optB88-vdW//PBE0-D3(BJ) predicts that the gas-phase reaction AlH2(EtCp) → AlH(EtCp) + H (remark: not checked against measurements) has an enthalpy change for the reaction at 298 K of 326.5 kJ/mol.
r²SCAN-D4//PBE0-D3(BJ) gives the gas-phase reaction Rh(hfac)(CO)2 → Rh(hfac)(CO) + CO (hfac: hexafluoroacetylacetonate) (remark: not checked against measurements) an enthalpy change for the reaction at 298 K of 242.6 kJ/mol.